* a shorted capacitor of tetragonal (P4mm) PbTiO3 (001) on SrO-ended SrRuO3(001) and under Pd(001), 17 cation planes thick, ending in TiO2, cubic perovskite SrRuO3 and fcc Pd strained to fit the film, abrupt single-domain model: PBEsol on r²SCAN+rVV10 geometries (remark: not checked against measurements) energy difference between the polarities (polarized up minus down) 0.24 J/m²
* short-circuited Pt(111)/wurtzite Al0.67Sc0.33N(0001)/Pt(111) capacitor, 8 cation planes thick, ordered alloy with zigzag chains of the rarer cation, fcc Pt strained to fit the film, abrupt single-domain model, with Al in place of the metal of the electrode's first plane at its top interface: PBEsol with a finer k-mesh on r²SCAN+rVV10 geometries (remark: not checked against measurements; an electrode reconstructed) energy difference between the polarities (polarized up minus down) 3.67 J/m²